DFT results

[LC-ωPBE-D3(BJ)/SMD//B3LYP-D4] hydrolytic splitting of the Ge–Ge bond of the Ge model cluster Ge(OH)₃-GeH₃ in water with the help of H₃PO₄, 3 further explicit waters, etchant at 1 mol/L, associative path (remark: this method missed its lab check; ωB97M-V's barriers for Ge and SiGe are far above those from measured etch rates): Gibbs energy barrier at 25 °C (largest rise from the reactants or any minimum reached first) = 172.1 kJ/mol, log10 of the Eyring rate per bond in s⁻¹ (25 °C, 1 mol/L of etchant) = -17.4
[r2SCAN+rVV10] H/Si₀.₅Ge₀.₅(100)-(2×1) with two H per dimer (one on each atom), band of the symmetric N-C stretch of CH3 bonded to N (3 modes per cell) at the reacting site after the step Si-H* + Hf(NMe2)4 → Si-Hf(NMe2)3* + HNMe2, 1.2 nm² cell (remark: one random arrangement of the alloy; the product may have lower forms): harmonic wavenumber (intensity-weighted mean) = 959 cm-1, harmonic wavenumber with D in place of H = 831 cm-1
[HSE06 on r2SCAN geometries] GaAs (space group F-43m), Te on As's site at the Ga core of the Frank partial of vacancy type, Burgers vector 1/3⟨111⟩, line along ⟨110⟩, fault plane (111), lowest core structure found, one defect per 16.0 Å of line (remark: not checked against measurements): most stable charge state (at the core, Fermi level at mid-gap) = 1 e, most stable charge state (in the bulk, Fermi level at mid-gap) = 1 e
[transition-state theory with Eckart tunneling on r2SCAN-D4//ωB97X-D3(BJ)] the gas-phase abstraction Ir(cod)Cp + OH → Ir(cyclo[CH2CH2CHCHCH2CHCHCH])Cp + H2O, cod: 1,5-cyclooctadiene (remark: not checked against measurements; overstated, as the saddle lies below the reactants): log10 of the rate constant in cm³ molecule⁻¹ s⁻¹ (100 °C, high-pressure limit) = -9.3, log10 of the rate constant in cm³ molecule⁻¹ s⁻¹ (200 °C, high-pressure limit) = -9.3, log10 of the rate constant in cm³ molecule⁻¹ s⁻¹ (300 °C, high-pressure limit) = -9.7, log10 of the rate constant in cm³ molecule⁻¹ s⁻¹ (400 °C, high-pressure limit) = -10.1
[HSE06 ΔSCF on r2SCAN+rVV10 geometries] clean (1-102) face of Al₂O₃ in the alpha phase, C atom (bonded to 3 H and C) of intact adsorbed EtSH, coverage 0.82 per nm² (remark: its lab check passed, but had no case like this; at best metastable, as a reacted form is lower): core-level C 1s binding energy (from the vacuum level of the adsorbate-free surface, calibrated to one measured line) = 290.58 eV
[HSE06 on r2SCAN geometries] amorphous ternary oxide containing indium and zinc in a mole ratio of 1 to 1, O atom (bonded to 1 In and 3 Zn; 3.73 Å from the defect) at interstitial H (charge +1; as a hydroxyl; nearest metals Zn at 2.3 Å, Zn at 2.3 Å, Zn at 2.6 Å, Zn at 2.9 Å and In at 3.0 Å) (remark: such values missed their lab check; a learned potential made the glass): quadrupole coupling C_Q of ¹⁷O = 2.29 MHz
[RPBE//rev-vdW-DF2] N(CH₃)₂-covered Al/Cu-terminated θ-CuAl₂(101) surface, 1.41 nm² cell (remark: not checked against measurements; the surface itself rearranges): mean formation energy per adsorbate (5.0 per nm², against CH4(g), NH3(g) and H2(g)) = 2.46 eV, mean formation energy per adsorbate (5.7 per nm², against CH4(g), NH3(g) and H2(g)) = 2.78 eV
[BEEF-vdW on rev-vdW-DF2 geometries] bare Ir(111), ordered monolayer of the phosphonic acid C18H39O3P (R-PO(OH)2 → RPO3H* + ½ H2, R = octadecyl) (remark: this kind of calculation missed its lab check; at one density or more, a proton has passed between the heads, so the equation gives their average form): packing density with the lowest energy per molecule (out of 3.93, 4.49 and 5.24) = 3.93 molecules/nm²